Calculated properties

monoclinic Ag2CuTiO4 in P2/m
functional: r2SCAN+U
G: 35 GPa
Young's modulus: 96 GPa

BaCu2Al3 in P6/mmm
functional: r2SCAN
G: 47 GPa
Young's modulus: 117 GPa

tetragonal ZnIn2SnAs4 in I-42m
functional: r2SCAN
G: 32 GPa
Young's modulus: 81 GPa

chalcopyrite LiGaTe2
functional: r2SCAN
G: 15 GPa
Young's modulus: 37 GPa

KSi2O3N in P6322
functional: r2SCAN
G: 54 GPa
Young's modulus: 131 GPa

tetragonal In2Ga in I4/mcm
functional: r2SCAN+rVV10
G: 5 GPa
Young's modulus: 15 GPa

antiperovskite Li3OBr in Pm-3m
functional: r2SCAN
G: 40 GPa
Young's modulus: 96 GPa

trigonal Mg3BiSb in P3m1
functional: r2SCAN+rVV10
G: 19 GPa
Young's modulus: 51 GPa

orthorhombic Ti2Ni3P3 in Pnma
functional: r2SCAN
G: 91 GPa
Young's modulus: 235 GPa

tetragonal SrMg4Sn2 in P4_2/mnm
functional: r2SCAN
G: 24 GPa
Young's modulus: 61 GPa

tetragonal Ce3GeO8 in I-42m
functional: r2SCAN
G: 52 GPa
Young's modulus: 141 GPa

triclinic BiInTa2O8 in P-1
functional: r2SCAN+rVV10
G: 72 GPa
Young's modulus: 186 GPa

trigonal Al2CS in P-3m1
functional: r2SCAN
G: 28 GPa
Young's modulus: 69 GPa

orthorhombic Zr2Co2Ga in Immm
functional: r2SCAN
G: 55 GPa
Young's modulus: 147 GPa

K3GaF6 in Fm-3m
functional: r2SCAN+rVV10
G: 10 GPa
Young's modulus: 29 GPa

tetragonal Ba2LaCu2TaO8 in P4/mmm
functional: r2SCAN
G: 79 GPa
Young's modulus: 200 GPa

triclinic InMoO3 in P-1
functional: r2SCAN
G: 61 GPa
Young's modulus: 163 GPa

LaTi2O5 in Pmmn
functional: r2SCAN
G: 43 GPa
Young's modulus: 109 GPa

Y2AlGe2Si in Pnma
functional: r2SCAN
G: 43 GPa
Young's modulus: 109 GPa

SrCa2CdO4 in R-3m
functional: r2SCAN
G: 62 GPa
Young's modulus: 157 GPa

trigonal BaCu2SnS4 in P3_121
functional: r2SCAN+rVV10
G: 28 GPa
Young's modulus: 74 GPa

hexagonal Hf5Sn3C in P6_3/mcm
functional: r2SCAN
G: 78 GPa
Young's modulus: 196 GPa

ZrSb in Cmcm
functional: r2SCAN
G: 60 GPa
Young's modulus: 149 GPa

monoclinic Mn(IO3)2 in P2_1
functional: r2SCAN+U
G: 19 GPa
Young's modulus: 47 GPa

Ru5Ir in P-62m
functional: r2SCAN+rVV10
G: 214 GPa
Young's modulus: 535 GPa

monoclinic Cu2HgSnSe3S in Cm
functional: r2SCAN+rVV10
G: 21 GPa
Young's modulus: 58 GPa

orthorhombic Y3Ni2Ge3 in Cmcm
functional: r2SCAN
G: 67 GPa
Young's modulus: 164 GPa

orthorhombic SiSe in Cmc2_1
functional: r2SCAN+D4
G: 20 GPa
Young's modulus: 48 GPa

cubic CaNd6Se8 in Fm-3m
functional: r2SCAN
G: 38 GPa
Young's modulus: 96 GPa

rhombohedral InAs2Te4 in R-3m
functional: r2SCAN+rVV10
G: 17 GPa
Young's modulus: 45 GPa

hexagonal ZrMn6Ga2Sn4 in P6/mmm
functional: r2SCAN
G: 59 GPa
Young's modulus: 143 GPa

HgAl2Te4 in I-4
functional: r2SCAN
G: 18 GPa
Young's modulus: 45 GPa